{"compound": "ferroelectric Pca2_1 Hf₀.₅Zr₀.₅O₂(001) film sandwiched between Ti-terminated TiN(111) electrodes under short-circuit conditions", "system": "8 cation planes thick, ordered alloy, rock-salt TiN strained to fit the film, abrupt single-domain model, polarization counted from cubic fluorite, with Ta in place of the metal of the electrode's first plane at its top interface", "method": "TASK on r2SCAN+rVV10 geometries", "remark": "not checked against measurements; such voltages were far off in lab checks, mostly with the wrong sign", "top-minus-bottom electron barrier asymmetry at D = 0, expressed as a voltage [V]": 0.59}
{"compound": "short-circuited W(110)/ZrO₂(001)/W(110) capacitor with a polar Pca2_1 film", "system": "8 cation planes thick, bcc W strained to fit the film, abrupt single-domain model, polarization counted from cubic fluorite, with 1/2 O removed for each outermost cation at its top interface", "method": "PBEsol on r2SCAN+rVV10 geometries", "remark": "not checked against measurements; such voltages were far off in lab checks, mostly with the wrong sign", "top-minus-bottom electron barrier asymmetry at D = 0, expressed as a voltage [V]": -0.30}
{"compound": "ferroelectric Pca2_1 Hf₀.₅Zr₀.₅O₂(001) film sandwiched between O-terminated RuO₂(100) electrodes under short-circuit conditions", "system": "8 cation planes thick, ordered alloy, rutile RuO2 strained to fit the film, abrupt single-domain model, polarization counted from cubic fluorite, with 1/2 O added for each outermost cation at its top interface", "method": "r2SCAN+rVV10", "remark": "not checked against measurements; sensitive to spin; such voltages were far off in lab checks, mostly with the wrong sign", "top-minus-bottom electron barrier asymmetry at D = 0, expressed as a voltage [V]": 1.46}
{"compound": "a shorted capacitor of wurtzite Al0.67Sc0.33N (0001) between Ti-ended TiN(111) electrodes", "system": "8 cation planes thick, ordered alloy with zigzag chains of the rarer cation, rock-salt TiN strained to fit the film, abrupt single-domain model, with Ta in place of the metal of the electrode's first plane at its top interface", "method": "PBEsol on r2SCAN+rVV10 geometries", "remark": "not checked against measurements; the electrode is strained by up to 5.6%; an electrode reconstructed; such voltages were far off in lab checks, mostly with the wrong sign", "top-minus-bottom electron barrier asymmetry at D = 0, expressed as a voltage [V]": -0.05}